First-principles data

| crystal | case | theory | remark | in-plane biaxial strain of the CuInP2Se6 layer [%] | magnitude of the electrostatic potential step across a lone CuInP2Se6 layer on this lattice [V] | in-plane biaxial strain of the MoS2 layer [%] |
|---|---|---|---|---|---|---|
| MoS2 monolayer on a polar CuInP2Se6 monolayer | 2×2 on 1×1 cells, the polar layer strained to fit | r²SCAN+rVV10 | not checked against measurements | -1.14 | 0.375 | 0.00 |